Crystal & Symmetry & Method & Remark & Computed electronic band gap [eV] \\
\hline
HgAs$_2$O$_6$ & P$\bar{3}$1m, no. 162 & DFT-PBE & doubtful & 0.75 \\